Within PBE, Al7P4As2Sb (space group Cm) is found to have a calculated energy band gap of 0.73 eV.
AgCu3In2 (space group Amm2) (-1.2% (001) biaxial strain) was studied in PW91, where its calculated energy band gap equals 0.00 eV.
Experimentally, CdS (greenockite, P63mc) has a band gap of 2.4 eV. Within RPBE+U, CdS (space group R3m) is found to have a calculated energy band gap of 1.23 eV.
Within r2SCAN, Mg2HgS2Se (space group Cm) is found to have a calculated energy band gap of 2.01 eV.